First-principles data

- wurtzite aluminum nitride [P6_3mc], Sb-for-N substitution, charge +1, spin 1/2, about C3v symmetry, nucleus: N with 4 Al at 1.87 to 1.92 Å, 3.29 Å from the atom with the most spin, mean of 3 alike: r²SCAN on HSE06 geometries (remark: in a test radical the isotropic part was over 25% off the all-electron value) isotropic part of the nitrogen-14 hyperfine tensor 7.34 MHz, ¹⁴N anisotropic hyperfine constant b (A∥ = a + 2b) 2.16 MHz